DFT results

According to r²SCAN, trigonal Rh<sub>9</sub>La<sub>3</sub>B<sub>2</sub>As in P-3m1 has an unscreened Drude plasma frequency ħω_p of 2.70 eV, a minimum unscreened plasma energy over polarizations of 2.58 eV, a lowest bulk plasmon energy of 12.19 eV, an α<sub>s</sub> (opaque sample) of 48 %, a luminous transmittance of a 10 nm thick film of 23 % and a width of the energy range where the principal components of Re ε differ in sign of 0.00 eV.

At the r²SCAN level, Ru3CuGa4 in Pmmm shows an unscreened Drude plasma frequency ħω_p of 4.30 eV, a minimum unscreened plasma energy over polarizations of 3.52 eV, a lowest bulk plasmon energy of 19.44 eV, an α<sub>s</sub> (opaque sample) of 47 %, a luminous transmittance of a 10 nm thick film of 25 % and a width of the energy range where the principal components of Re ε differ in sign of 0.00 eV.